Crystal & Space group & Functional & Remark & Result \\
\hline
NiAs2S4 & Fd-3m & r2SCAN+rVV10 & the magnetic order is undecided & net spin moment 0.2 μ_B/atom \\
CoSiO4 & I-4 & HSE06 hybrid DFT & - & max. atomic moment 3.17 μ_B; spontaneous magnetization 0.00 T; energy advantage of parallel spin alignment over the best alternative arrangement -22 meV per magnetic atom \\
KNa$_{13}$LaTcSi$_4$O$_{20}$ & I-4 & HSE06 hybrid DFT & - & computed VBM–CBM gap 2.0 eV \\
Cu$_2$SiO$_4$ & P4$_2$/nnm & a test of r2SCAN+U+rVV10's magnetic order (no splitting calculated) & not an altermagnet & HSE06-calculated average altermagnetic (AM) splitting of opposite-spin bands 0.000 eV \\
SnSe$_3$ & C2 & r2SCAN+rVV10 & - & crystal density 5.18 g/cm^3; ΔE vs. competing phases 17 meV per atom; atomisation energy per atom 3.21 eV/atom \\
BaWC2 & Pbca & r2SCAN+rVV10 & - & V/N 19 Å³ per atom \\
Ag$_3$InGeO$_5$ & P4/nmm & r2SCAN meta-GGA & - & E$_{form}$ -0.9 eV/atom \\
MgTeO$_3$ & R-3 & r2SCAN+rVV10 & - & K$_0$ 40 GPa \\